Computed values

* amorphous SiO2 with 4.1 OH per nm², Sn atom (in C8H25N4Sn; bonded to 4 N, and to O of the surface) of reacted Sn(NMe2)4 (turned into C8H25N4Sn (with H from the slab, on O)), coverage 0.69 per nm²: r2SCAN ΔSCF on r2SCAN+rVV10 geometries (remark: its lab check passed, but had no case like this; one small patch, and a learned potential made the glass; the surface is metastable, as it has a lower form; its calibration, in a metal, may not carry over; other products may be lower) Sn 3d5/2 XPS binding energy referred to the vacuum level of the surface before adsorption and calibrated to a single measured peak 492.10 eV
* fluorinated rutile SnO₂(110) with terminal and bridging F coverages of 4.7 and 4.7 nm⁻², surface Sn atom (bonded to F and 5 O; 1.9 Å below the surface's top heavy atom; one of 6 alike): HSE06 ΔSCF on r2SCAN+rVV10 geometries (remark: its lab check passed, but had no case like this; its calibration, in a metal, may not carry over) Sn 3d5/2 BE (vs. E_vac, one-point calibration to experiment) 494.82 eV
* bare Si(100) slab with p(2×2) dimer buckling, Sn atom (in Cl2Sn; bonded to 2 Cl, and to Si of the surface) of reacted SnCl4 (split into Cl2Sn (on Si) and 2 × Cl (on Si)), surface coverage 0.85 nm⁻²: PBEsol ΔSCF on r2SCAN+rVV10 geometries (remark: its lab check passed, but had no case like this; its calibration, in a metal, may not carry over; other products may be lower; less sure, as electrons probably drifted into a level that the hole pulls down) Sn 3d5/2 XPS binding energy referred to the vacuum level of the surface before adsorption and calibrated to a single measured peak 491.53 eV
* Ru(0001)-p(2×2)-O (θ = 1/4, hcp sites), Sn atom (in C6H18N3Sn; bonded to 3 N, and to 2 Ru of the surface) of reacted Sn(NMe2)4 (split into C6H18N3Sn (on Ru) and C2H6N (on Ru)), surface coverage 0.99 nm⁻²: RPBE ΔSCF on r2SCAN+rVV10 geometries (remark: its lab check passed, but had no case like this; its calibration, in a metal, may not carry over; other products may be lower) binding energy of the Sn 3d5/2 photoemission line (zero at the Fermi level, calibrated using one measured line) 485.50 eV
* amorphous InGaZnO4 with 6.9 OH per nm², Sn atom (in C8H25N4Sn; bonded to 4 N, and to O of the surface) of reacted Sn(NMe2)4 (turned into C8H25N4Sn (with H from the slab, on Ga and O)), coverage 0.86 per nm²: PBEsol ΔSCF on r2SCAN+rVV10 geometries (remark: its lab check passed, but had no case like this; one small patch, and a learned potential made the glass; the surface is metastable, as it has a lower form; its calibration, in a metal, may not carry over; other products may be lower) Sn 3d5/2 XPS binding energy referred to the vacuum level of the surface before adsorption and calibrated to a single measured peak 491.63 eV